Computed values

Measurements on unstrained SnSe0.8Te0.2 (alloy, Pnma) find an optical gap of 0.6 eV (298 K, Te content approximately 20%, near solubility limit).
Q: What does HSE give for Sn5Se4Te (I4/mmm) (on the lattice of Pb5Se4Te) (remark: doubtful: the gap is so narrow that the bands may be crossed or inverted)?
A: The theoretical bandgap is 0.03 eV.

Task: estimate the GGA-PBEsol result for MoNi7 (Fm-3m).
Answer: volume 11.0 Å³/atom

Task: estimate the GGA-PBEsol result for TaWAl10 (P312).
Answer: mean density of states in a window of roughly ±0.4 eV centred on E_F 0.380 states/eV per atom, Voigt–Reuss–Hill shear modulus 93.22 GPa, Young's modulus (Voigt–Reuss–Hill average) 223.8 GPa, C11 237.3 GPa, C12 63.50 GPa and C13 63.41 GPa

Q: What does vdW-DF2 give for La5AgSe8 (I-4)?
A: The reciprocal of the direction-averaged inverse hole effective mass is 1.192 m_0.